First-principles data

- rearranged fluorinated m-ZrO₂(1̄11) with surface F, after HF adsorption to a coverage of 6.0 nm⁻², surface unit cell of 1.33 nm²: r2SCAN+rVV10 (remark: a rebuilt layer, which a real surface needn't reach; from a provisional projection) mean F-Zr ICOHP (added F bonded to 1 Zr) -6.50 eV, mean F-Zr bond order ICOBI (added F bonded to 1 Zr) 0.83